First-principles data

## TeSe5 in P1, Sb substituting for Se (site 3 of 5), 1 in 25
PBE+D3(BJ) results
calculated gap between filled and empty levels: 0.000 eV

## trigonal Rb₅CuSe₃ in No. 157, Te_Se defect, 1 in every 9 substituted
PBE results
substitution energy: 0.22 eV

## triclinic Na₂H₆SeSO₁₀ in No. 1
r2SCAN+D4 results
energy of mixing from NaH3SO5 and NaH3SeO5 in the Cc structure: 0.521 meV/atom

## hexagonal Ba₃NBi in No. 194
r2SCAN results
highest zone-centre vibration of the computed cell: 441.4 cm⁻¹